Calculated properties

At the r²SCAN+U level, MnO3V (space group No. 2) shows a theoretical density of 4.82 g cm⁻³ and an E_hull (compound itself excluded from the hull) of 11 meV atom⁻¹.
According to r2SCAN, Ni2PdCu (space group P4/mmm) has a theoretical density of 9.99 g cm⁻³, an E_hull (compound itself excluded from the hull) of 96 meV atom⁻¹, a cohesive energy of 4.29 eV/atom and a density of states at the Fermi level of 0.74 per eV per atom.